Simulation summary

Q: What does DFT-LDA give for a neutral vacancy on the Rh sublattice (site 2 of 2) in triclinic BaRh₂Si₉ [P1̄] (48 atoms per supercell, pure elements as reference) (remark: doubtful: it includes the strain energy of another functional's geometry)?
A: The formation energy E_f is 4.65 eV.

Q: What does HSE give for a neutral vacancy on the Pt sublattice (next to 1 As and 7 Pt) in monoclinic Ba₂Pt₈As [Cm] (33 atoms per supercell, pure elements as reference) (remark: doubtful: it includes the strain energy of another functional's geometry)?
A: The formation energy E_f is 1.93 eV.